{"formula": "Sc8CoCu2", "sg": "P-1", "xc": "r2SCAN", "Sc–Co nearest-neighbor distance [Å]": 2.53, "Sc–Cu nearest-neighbor distance [Å]": 2.58}